1. Sc11Ir4In9 in Cmmm: r2SCAN+rVV10 elongation of the equilibrium shape 1, flatness of the equilibrium shape 1.02, share of the equilibrium shape on its main form of face 31 %, mean surface energy of the equilibrium shape 1.51 J/m², formation energy of a 5 nm particle -0.516 eV per atom, sphericity of the equilibrium shape 0.95
2. Pr2Cu2Sn3 in Cmcm: r2SCAN+rVV10 elongation of the equilibrium shape 1.14, flatness of the equilibrium shape 1.093, share of the equilibrium shape on its main form of face 31 %, mean surface energy of the equilibrium shape 1.07 J/m², formation energy of a 5 nm particle -0.417 eV per atom, sphericity of the equilibrium shape 0.95
3. Gd3BiO3 in C2/m: DFT-r2SCAN elongation of the equilibrium shape 1.02, flatness of the equilibrium shape 1.15, share of the equilibrium shape on its main form of face 42 %, mean surface energy of the equilibrium shape 0.77 J/m², formation energy of a 5 nm particle -2.836 eV per atom, sphericity of the equilibrium shape 0.90
4. chalcopyrite copper aluminum disulfide: DFT-r2SCAN elongation of the equilibrium shape 1.29, flatness of the equilibrium shape 1, share of the equilibrium shape on its main form of face 54 %, mean surface energy of the equilibrium shape 0.65 J/m², formation energy of a 5 nm particle -0.873 eV per atom, sphericity of the equilibrium shape 0.92
5. Bi3Se2S2 in C2/m: r2SCAN+rVV10 (remark: with most of the surface rearranged) elongation of the equilibrium shape 1.3, flatness of the equilibrium shape 1.66, share of the equilibrium shape on its main form of face 41 %, mean surface energy of the equilibrium shape 0.189 J/m², formation energy of a 5 nm particle -0.243 eV per atom
6. Sc12Ni6In in Im-3: DFT-r2SCAN elongation of the equilibrium shape 1, flatness of the equilibrium shape 1, mean surface energy of the equilibrium shape 1.42 J/m², formation energy of a 5 nm particle -0.172 eV per atom, sphericity of the equilibrium shape 0.98, share of the equilibrium shape on {100} 21.1 %
7. Rb2Hf3Te6 in C2/m: r2SCAN+rVV10 elongation of the equilibrium shape 1, flatness of the equilibrium shape 1.09, share of the equilibrium shape on its main form of face 48 %, mean surface energy of the equilibrium shape 0.337 J/m², formation energy of a 5 nm particle -0.967 eV per atom, sphericity of the equilibrium shape 0.87
8. GaSiO3 in P-31m: DFT-r2SCAN elongation of the equilibrium shape 1.12, flatness of the equilibrium shape 1, share of the equilibrium shape on its main form of face 57 %, mean surface energy of the equilibrium shape 1.26 J/m², formation energy of a 5 nm particle -2.348 eV per atom, sphericity of the equilibrium shape 0.95